Simulation summary

r²SCAN+rVV10 gives trisilylamine adsorbed on Ru(0001), with a full layer of H in fcc hollows (molecularly adsorbed at 0.99 per nm²) an E_def(surface) of 0.00 eV, a deformation energy of the adsorbate of 0.05 eV, an interaction energy between the distorted adsorbate and distorted surface of -0.63 eV and a ΔEc,nl on adsorption (nonlocal dispersion term) of -0.47 eV.
r2SCAN predicts that an In atom (bonded to 6 O; 2.54 Å from the defect) at interstitial H (charge -1; as a hydroxyl; nearest metals Zn at 2.5 Å, In at 2.5 Å, In at 2.7 Å, Zn at 2.7 Å and Zn at 2.8 Å) in amorphous InGaZnO4 (cooled at 270 K/ps) (remark: not checked against measurements; a learned potential made the glass; the structure isn't a minimum in HSE06; it may ionize in a larger cell; metals trap two of the electrons, and in HSE06 such forms are almost never as stable as charge +1; includes a lasting rearrangement of the glass; without the cell's charged background, about 0.2 eV higher per unit of positive charge; with the core hole its sign may differ) has an In 1s BE shift (initial state only) vs. mean In BE of the defect-free film of 0.02 eV and an initial-state In 1s core-level binding energy shift relative to the same atom in the defect-free structure of -0.05 eV.
r2SCAN gives the Ti-terminated rock-salt TiN(111) / bcc Mo(110) junction (stack given from the bottom up, 9/10 in-plane cell matching, maximum strain 0.7%, parallel close-packed rows) (remark: an idealized interface) a net Bader charge of the lower TiN layer normalised by area of 6.1 e/nm² and a net Bader charge per unit area of the upper Mo of -6.1 e/nm².
ωB97M-V/SMD//B3LYP-D4 predicts that the aqueous cleavage of the Si-H bond of Si(BH3⁻)(SiH3)(OH)-H (a cluster model of silicon with boron) by water (3 further explicit waters, in pure water, an alternative to the lowest path found, dissociative path) (remark: this method missed its lab check; rough, as a constrained structure stands in for a saddle) has a ΔG‡ at 25 °C (maximum rise in G from the reactants or any prior minimum) of 154.8 kJ mol⁻¹.